DFT results

1. formation of the H⁺ fragment ion from gaseous CHF2OCH3⁺ by neutral loss of CHF2OCH2, parent molecule: difluoromethyl methyl ether: ωB97M-V//ωB97X-D3(BJ) (remark: not checked against measurements) dissociation energy D_0 6.73 eV
2. the reaction Ti(NH3)(Cp)* → Ti(Cp)* + NH3* on N/Ti-terminated TiN(100): optB88-vdW//rev-vdW-DF2 (remark: this method puts whole depositions too far uphill) reaction energy for separately adsorbed reactants and products 0.20 eV
3. 4H-SiC (P63mc), As on Si's site next to interstitial F, in its lowest form at each charge: DD-r2SCAN (remark: the pair may not be bound; not checked against measurements) lowest principal value of the force dipole tensor at defect charge q = +2, Fermi level at the top of the valence band (positive when it dilates the crystal) 11.5 eV, elastic dipole tensor, middle principal component, q = +2, EF at VBM, positive if the defect expands the lattice 11.9 eV, maximum eigenvalue of the elastic dipole tensor Pij for q = +2 and EF = E_VBM (positive = expansive) 28.8 eV
4. dissociative electron attachment to gas-phase MoH2F3 yielding F⁻ and MoH2F2: B2GP-PLYP-D3(BJ)//ωB97X-D3(BJ) (remark: not checked against measurements; a ground state's spin is unsure) 0 K thermochemical threshold energy 0.98 eV